Compound, Symmetry, System, Functional, Remark, Result, lab value
orthorhombic K2NiAs2(1 0 0) slab, Cmcm, 12.8 Å film, LDA, -, WF 2.81 eV, -
3R-MoSSe, R3m, "two-dimensional crystal, 1 layer", optB86b-vdW, doubtful: it includes the strain energy of another functional's geometry, ΔEf -0.78 eV/atom, -
L10 NiFe(1 1 0) slab, P4/mmm, 8.7 Å film, PBE, -, total magnetic moment per atom 1.68 μ_B/atom, -
cubic ordered InAs0.75P0.25, P-43m, -, PBE, -, calculated E_gap 0.00 eV, -
monoclinic SnSSe, C2/m, "two-dimensional crystal, 2 layers", PBE+D3(BJ), -, cleaving energy 0.35 J/m², -
β-MoGe2, I4/mmm, "Bi substituting for Ge, 1 in 18", MACE-MPA-0 (machine-learned potential), -, substitution energy E_sub 2.20 eV, -
hexagonal Ca3Hg3As2P, P-6, -, PBE, doubtful: the cell and its end members may not have kept one structure, mixing energy relative to CaHgP and CaHgAs in the P-62m structure 1.292 meV per atom, -
orthorhombic ordered W0.5Mo0.5Si2(0 1 0) slab, Cmmm, 11.7 Å film, PBE, -, density of electronic states g(E) within roughly 0.2 eV on either side of the Fermi level 0.390 states/eV per atom, -
monoclinic ordered Li0.5Na0.5AgO, C2/c, "neutral Ag antisite on the Na site (Ag_Na), 24-atom cell, from the pure elements", r2SCAN, doubtful: it includes the strain energy of another functional's geometry, E_f 1.70 eV, -
2H-aluminum monophosphide, -, "neutral P antisite on the Al site (P_Al), 36-atom cell, P-rich", PET-OMat-S (machine-learned potential), -, E_f 1.61 eV, -
orthorhombic Ni3Sn2, -, -, PBEsol, -, ΔEf -0.32 eV/atom, Ni3Sn2 (phase not stated): formation enthalpy = -46 kcal/mol (298 K)
monoclinic ordered CuBr0.5Cl0.5, Cm, -, GFN1-xTB (tight binding), -, mixing energy relative to CuCl and CuBr in the P63mc structure -4.750 meV per atom, -
trigonal ordered MoSSe0.5Te0.5, P3m1, "Sb substitutional on Se (Sb_Se), 1 in 4", r2SCAN+D3(BJ), -, calculated largest energy gap near the Fermi level 0.254 eV; calculated HOMO-LUMO energy gap ΔEHL 0.000 eV, -
MgCdZnO3, P21/m, -, r2SCAN, -, unit-cell parameter a 5.508 angstrom; b-axis length 3.089 angstrom; lattice parameter c 7.599 angstrom, -
hexagonal RuIr(11-20) slab, P-6m2, 5.4 Å film, PBEsol, -, WF 4.82 eV, -
rhombohedral ScGaO3(11-20) slab, R3c, 10.3 Å film, LDA, -, EA 4.04 eV, -